DFT results

TASK run on SnSi3O8 (space group C2/m) finished: electron effective mass = 0.46 electron masses